DFT results

## amorphous InGaZnO4 cooled from the melt at 270 K/ps, O atom (neighbours In at 2.03 Å (which has 5 O), In at 2.04 Å (5 O), In at 2.36 Å (6 O); 3.99 Å from the defect) at an O vacancy (charge 0; the missing O was bonded to 1 In, 1 Ga and 2 Zn; nearest metals In at 1.6 Å, Zn at 1.8 Å, Ga at 2.3 Å, Zn at 2.8 Å and Ga at 3.4 Å)
r²SCAN results
remark: not checked against measurements; a learned potential made the glass; with the core hole its sign may differ
initial-state contribution to the O 1s binding energy shift from the average over O atoms in the defect-free film: -0.95 eV
initial-state chemical shift of the O 1s XPS binding energy from the same atom's defect-free value: -0.43 eV